First-principles data

tetragonal KIn4 (I4/mmm), Cs substituting for K, substitution level 1/5 by GGA-PBE => substitutional energy 0.09 eV